Relaxed structures from a DFT study of the etch step *Ga + *NH + HCl(g) + H2O(g) → *Ga-Cl + *NH-H + H2O(g) (HCl splitting its H-Cl bond over Ga and NH, with H2O as the proton's relay) on GaN(10-10), with one NH2 on each top Ga and one H on each top N

They can include metastable forms, forms that only their symmetry keeps from distorting, and reference structures, such as a clean host or a free molecule. Many lattices were held, and may come from another functional. Learned potentials proposed many of the starting structures, and made any amorphous part.

A slab (1 Cl, 48 Ga, 37 H and 60 N atoms), relaxed in r2SCAN+rVV10 with the first 72 atoms held:
146
Lattice="10.8451 0 0 -4.9375 9.0948 0 0 0 27.5" pbc="T T F"
H 2.153 0.94 6
H 4.947 2.454 6.001
H 7.739 3.969 6
H -0.313 5.485 6.001
H 2.476 7.003 6
H 5.271 8.517 6.001
H 4.32 0.944 6.148
H 7.113 2.458 6.148
H -0.94 3.975 6.149
H 1.854 5.49 6.149
H 4.644 7.007 6.148
H -3.407 8.523 6.148
N 1.445 0.383 6.471
N 4.237 1.899 6.471
N 7.03 3.414 6.471
N -1.023 4.93 6.472
N 1.769 6.446 6.472
N 4.561 7.962 6.471
H 8.385 1.216 7.479
H 0.332 2.733 7.479
H 3.125 4.248 7.479
H 5.918 5.764 7.479
H -2.135 7.279 7.479
H 0.656 8.796 7.479
Ga 1.394 0.711 8.309
Ga 4.186 2.227 8.309
Ga 6.979 3.743 8.309
Ga -1.074 5.258 8.309
Ga 1.718 6.775 8.31
Ga 4.51 8.29 8.309
N 8.537 0.934 8.448
N 0.484 2.45 8.448
N 3.276 3.966 8.448
N 6.068 5.481 8.448
N -1.985 6.997 8.448
N 0.807 8.513 8.448
Ga 6.809 0.778 9.312
N 3.084 0.95 9.274
Ga -1.244 2.294 9.312
N 5.876 2.466 9.274
Ga 1.548 3.81 9.312
N 8.668 3.982 9.274
Ga 4.341 5.326 9.312
N 0.615 5.498 9.275
Ga -3.712 6.841 9.312
N 3.407 7.013 9.274
Ga -0.92 8.357 9.312
N 6.199 8.529 9.274
N 7.122 0.198 11.127
Ga 2.79 1.514 11.105
N -0.93 1.714 11.127
Ga 5.582 3.03 11.106
N 1.862 3.23 11.127
Ga 8.374 4.546 11.106
N 4.654 4.745 11.127
Ga 0.321 6.062 11.106
N -3.399 6.261 11.127
Ga 3.113 7.577 11.106
N -0.607 7.777 11.128
Ga 5.905 9.093 11.105
Ga 5.421 0.001 12.048
N 1.697 0.198 12.031
Ga 8.213 1.517 12.047
N 4.489 1.714 12.031
Ga 0.16 3.033 12.048
N 7.282 3.229 12.032
Ga 2.952 4.549 12.048
N -0.771 4.745 12.031
Ga 5.745 6.064 12.048
N 2.021 6.261 12.031
Ga -2.309 7.58 12.048
N 4.813 7.777 12.031
Ga 4.199 2.28 13.85
Ga 1.398 0.753 13.868
N 8.508 0.944 13.874
N 0.466 2.47 13.88
Ga 6.964 3.794 13.861
N 3.266 3.995 13.872
Ga -1.082 5.315 13.86
N 6.062 5.52 13.905
Ga 1.717 6.838 13.86
N -2.009 7.026 13.901
Ga 4.503 8.325 13.857
N 0.764 8.535 13.904
Ga 6.81 0.756 14.817
N 3.117 0.958 14.762
Ga 9.594 2.276 14.781
N 5.885 2.475 14.794
Ga 1.553 3.819 14.777
N 8.667 3.987 14.756
Ga 4.352 5.313 14.817
N 0.622 5.526 14.762
N 3.412 7.023 14.797
N 6.206 8.511 14.773
Ga -3.676 6.814 14.876
Ga -0.926 8.318 14.875
Ga 10.722 0.013 16.548
Ga 2.852 1.681 16.521
N 7.092 0.195 16.648
N 9.858 1.702 16.606
Ga 5.576 3.061 16.621
N 1.877 3.297 16.598
Ga 8.379 4.5 16.59
N 4.654 4.76 16.641
Ga 0.328 6.046 16.597
Ga 3.093 7.6 16.624
N -3.345 6.252 16.764
N -0.682 7.737 16.766
H -2.795 8.621 16.895
N 1.654 0.358 17.224
N -0.717 4.622 17.376
N 4.503 1.696 17.504
Ga 0.199 2.945 17.54
N 7.287 3.194 17.493
N 2.025 6.255 17.501
N 4.828 7.736 17.505
Ga 8.201 1.488 17.618
Ga 2.969 4.551 17.626
Ga 0.482 9.058 17.644
Ga 5.764 6.011 17.665
Ga -2.069 7.019 18.067
H 1.664 0.301 18.247
H 4.291 2.096 18.43
H 7.109 3.624 18.416
H -0.853 4.937 18.374
H 1.796 6.614 18.436
H 4.637 8.105 18.445
N 0.558 2.548 19.339
N 3.281 3.866 19.348
N 6.106 5.208 19.326
N 8.548 0.857 19.363
N 0.885 8.442 19.38
N -1.161 6.141 19.484
H 2.42 3.377 19.622
H 5.366 4.575 19.62
H 9.47 1.175 19.655
H 0.688 1.593 19.656
H -0.307 6.678 19.664
H 1.831 8.701 19.655
Cl -3.382 8.139 19.811
H 7.906 1.254 20.045
H -0.036 3.029 20.005
H 3.42 4.594 20.044
H 6.297 5.856 20.082
H 0.259 8.768 20.11
H -1.729 6.203 20.321

A slab (1 Cl, 48 Ga, 37 H and 60 N atoms), relaxed in r2SCAN+rVV10 with the first 72 atoms held:
146
Lattice="10.8451 0 0 -4.9375 9.0948 0 0 0 27.5" pbc="T T F"
H 2.153 0.94 6
H 4.947 2.454 6.001
H 7.739 3.969 6
H -0.313 5.485 6.001
H 2.476 7.003 6
H 5.271 8.517 6.001
H 4.32 0.944 6.148
H 7.113 2.458 6.148
H -0.94 3.975 6.149
H 1.854 5.49 6.149
H 4.644 7.007 6.148
H -3.407 8.523 6.148
N 1.445 0.383 6.471
N 4.237 1.899 6.471
N 7.03 3.414 6.471
N -1.023 4.93 6.472
N 1.769 6.446 6.472
N 4.561 7.962 6.471
H 8.385 1.216 7.479
H 0.332 2.733 7.479
H 3.125 4.248 7.479
H 5.918 5.764 7.479
H -2.135 7.279 7.479
H 0.656 8.796 7.479
Ga 1.394 0.711 8.309
Ga 4.186 2.227 8.309
Ga 6.979 3.743 8.309
Ga -1.074 5.258 8.309
Ga 1.718 6.775 8.31
Ga 4.51 8.29 8.309
N 8.537 0.934 8.448
N 0.484 2.45 8.448
N 3.276 3.966 8.448
N 6.068 5.481 8.448
N -1.985 6.997 8.448
N 0.807 8.513 8.448
Ga 6.809 0.778 9.312
N 3.084 0.95 9.274
Ga -1.244 2.294 9.312
N 5.876 2.466 9.274
Ga 1.548 3.81 9.312
N 8.668 3.982 9.274
Ga 4.341 5.326 9.312
N 0.615 5.498 9.275
Ga -3.712 6.841 9.312
N 3.407 7.013 9.274
Ga -0.92 8.357 9.312
N 6.199 8.529 9.274
N 7.122 0.198 11.127
Ga 2.79 1.514 11.105
N -0.93 1.714 11.127
Ga 5.582 3.03 11.106
N 1.862 3.23 11.127
Ga 8.374 4.546 11.106
N 4.654 4.745 11.127
Ga 0.321 6.062 11.106
N -3.399 6.261 11.127
Ga 3.113 7.577 11.106
N -0.607 7.777 11.128
Ga 5.905 9.093 11.105
Ga 5.421 0.001 12.048
N 1.697 0.198 12.031
Ga 8.213 1.517 12.047
N 4.489 1.714 12.031
Ga 0.16 3.033 12.048
N 7.282 3.229 12.032
Ga 2.952 4.549 12.048
N -0.771 4.745 12.031
Ga 5.745 6.064 12.048
N 2.021 6.261 12.031
Ga -2.309 7.58 12.048
N 4.813 7.777 12.031
Ga 4.199 2.28 13.85
Ga 1.396 0.751 13.867
N 8.507 0.944 13.873
N 0.465 2.47 13.879
Ga 6.963 3.795 13.86
N 3.268 3.995 13.873
Ga -1.082 5.315 13.86
N 6.062 5.521 13.907
Ga 1.718 6.839 13.86
N -2.009 7.026 13.901
Ga 4.502 8.325 13.856
N 0.764 8.535 13.904
Ga 6.809 0.756 14.817
N 3.116 0.955 14.76
Ga 9.591 2.278 14.78
N 5.884 2.476 14.795
Ga 1.553 3.818 14.774
N 8.665 3.989 14.755
Ga 4.353 5.314 14.819
N 0.625 5.525 14.76
N 3.411 7.022 14.8
N 6.204 8.51 14.77
Ga -3.675 6.815 14.879
Ga -0.926 8.317 14.875
Ga 10.712 0.017 16.543
Ga 2.849 1.67 16.518
N 7.092 0.195 16.647
N 9.854 1.706 16.601
Ga 5.577 3.062 16.621
N 1.882 3.293 16.597
Ga 8.378 4.501 16.591
N 4.657 4.763 16.647
Ga 0.328 6.045 16.593
Ga 3.094 7.603 16.627
N -3.34 6.257 16.77
N -0.677 7.736 16.767
H -2.816 8.609 16.897
N 1.644 0.354 17.219
N -0.714 4.62 17.363
N 4.501 1.694 17.498
Ga 0.198 2.946 17.531
N 7.286 3.196 17.495
N 2.025 6.253 17.505
N 4.827 7.742 17.508
Ga 8.203 1.485 17.629
Ga 2.969 4.55 17.615
Ga 0.485 9.059 17.642
Ga 5.766 6.022 17.666
Ga -2.053 7.017 18.077
H 1.643 0.294 18.242
H 4.292 2.088 18.427
H 7.115 3.62 18.42
H -0.837 4.939 18.365
H 1.794 6.604 18.441
H 4.63 8.127 18.442
N 0.336 2.472 19.334
N 3.274 3.859 19.345
N 6.114 5.25 19.342
N 8.57 0.841 19.358
N 0.854 8.464 19.393
N -1.135 6.112 19.478
H 9.461 1.268 19.632
H 2.436 3.354 19.632
H 5.39 4.607 19.649
H 0.918 1.729 19.698
H -0.327 6.703 19.703
H 1.807 8.695 19.669
Cl -3.28 8.177 19.825
H 7.897 1.188 20.038
H 0.246 3.212 20.018
H 3.41 4.584 20.044
H 6.295 5.914 20.086
H 0.235 8.844 20.104
H -1.732 6.105 20.299

A slab (1 Cl, 48 Ga, 37 H and 60 N atoms), relaxed in r2SCAN+rVV10 with the first 72 atoms held:
146
Lattice="10.8451 0 0 -4.9375 9.0948 0 0 0 27.5" pbc="T T F"
H 2.153 0.94 6
H 4.947 2.454 6.001
H 7.739 3.969 6
H -0.313 5.485 6.001
H 2.476 7.002 6
H 5.27 8.517 6.001
H 4.32 0.944 6.148
H 7.113 2.458 6.148
H -0.94 3.975 6.149
H 1.854 5.49 6.149
H 4.644 7.007 6.148
H -3.407 8.523 6.148
N 1.445 0.383 6.471
N 4.237 1.899 6.471
N 7.03 3.414 6.471
N -1.023 4.93 6.472
N 1.769 6.446 6.472
N 4.561 7.962 6.471
H 8.385 1.216 7.479
H 0.332 2.733 7.479
H 3.125 4.248 7.479
H 5.918 5.764 7.479
H -2.136 7.279 7.479
H 0.656 8.796 7.479
Ga 1.394 0.711 8.309
Ga 4.186 2.227 8.309
Ga 6.978 3.742 8.309
Ga -1.074 5.258 8.31
Ga 1.718 6.775 8.31
Ga 4.51 8.29 8.309
N 8.537 0.934 8.448
N 0.484 2.45 8.448
N 3.276 3.966 8.448
N 6.068 5.481 8.448
N -1.985 6.997 8.448
N 0.807 8.513 8.448
Ga 6.809 0.778 9.312
N 3.084 0.95 9.274
Ga -1.244 2.294 9.312
N 5.876 2.466 9.274
Ga 1.548 3.81 9.312
N 8.668 3.982 9.274
Ga 4.341 5.326 9.312
N 0.615 5.498 9.275
Ga -3.712 6.842 9.312
N 3.407 7.013 9.274
Ga -0.92 8.357 9.312
N 6.199 8.529 9.274
N 7.122 0.198 11.128
Ga 2.79 1.514 11.105
N -0.93 1.714 11.127
Ga 5.582 3.03 11.106
N 1.862 3.23 11.127
Ga 8.374 4.546 11.106
N 4.654 4.746 11.127
Ga 0.321 6.062 11.106
N -3.399 6.261 11.127
Ga 3.113 7.577 11.106
N -0.607 7.777 11.128
Ga 5.905 9.093 11.105
Ga 5.421 0.001 12.048
N 1.697 0.198 12.031
Ga 8.213 1.517 12.047
N 4.49 1.714 12.031
Ga 0.16 3.033 12.048
N 7.282 3.229 12.032
Ga 2.952 4.549 12.048
N -0.771 4.745 12.031
Ga 5.744 6.064 12.048
N 2.021 6.261 12.031
Ga -2.309 7.58 12.048
N 4.813 7.777 12.031
Ga 1.399 0.753 13.865
N 8.502 0.941 13.872
Ga 4.201 2.276 13.854
N 0.466 2.471 13.878
Ga 6.96 3.796 13.857
N 3.271 3.993 13.872
Ga -1.08 5.317 13.859
N 6.06 5.522 13.906
Ga 1.72 6.841 13.857
N -2.007 7.026 13.904
Ga 4.502 8.324 13.855
N 0.761 8.535 13.912
N 8.661 3.99 14.747
Ga 6.809 0.755 14.824
N 3.118 0.951 14.763
Ga 9.587 2.281 14.767
N 5.889 2.478 14.8
Ga 1.556 3.821 14.771
Ga 4.353 5.312 14.82
N 0.629 5.53 14.754
N 3.411 7.022 14.8
N 6.207 8.512 14.76
Ga -3.677 6.816 14.878
Ga -0.929 8.312 14.887
Ga 10.709 0.023 16.525
Ga 2.842 1.672 16.519
N 9.841 1.707 16.584
Ga 5.581 3.064 16.627
N 1.883 3.299 16.587
Ga 8.383 4.505 16.58
Ga 0.346 6.045 16.591
Ga 3.094 7.598 16.628
N 7.08 0.189 16.661
N 4.661 4.764 16.65
N -3.344 6.258 16.763
N -0.677 7.717 16.801
H -2.831 8.617 16.962
N 1.62 0.375 17.229
N -0.699 4.623 17.323
N 4.5 1.704 17.487
Ga 0.191 2.942 17.507
N 7.301 3.197 17.511
N 2.034 6.252 17.517
N 4.834 7.744 17.49
Ga 8.204 1.471 17.622
Ga 2.971 4.539 17.63
Ga 5.763 6.029 17.652
Ga 0.462 9.064 17.653
Ga -2.055 6.994 18.093
H 1.629 0.388 18.255
H -0.843 4.899 18.338
H 4.284 2.085 18.421
H 7.124 3.607 18.438
H 4.664 8.172 18.414
H 1.819 6.622 18.451
N 8.63 0.741 19.302
N 0.525 2.51 19.303
N 3.294 3.829 19.341
N 6.117 5.353 19.376
N 0.779 8.545 19.444
N -1.505 5.782 19.491
H 0.222 1.588 19.599
H 2.481 3.252 19.593
H 7.898 0.157 19.695
H 5.39 4.714 19.69
H -2.394 5.373 19.794
H 0.103 3.18 19.939
H -0.089 8.227 19.869
Cl -2.893 8.348 19.852
H 5.971 0.258 20.01
H 8.917 1.404 20.012
H 3.363 4.54 20.065
H 6.224 6.074 20.083
H -1.185 6.326 20.287
